When Ag4LiI5 (R-3m) is calculated with DFT-PBEsol, the formation energy is -0.51 eV atom⁻¹. We ran DFT-r2SCAN on Ga2AlB3N2P4 (Cm) (under biaxial strain of +0.75% in the (001) plane) and found that its calculated minimum direct energy gap is 0.487 eV.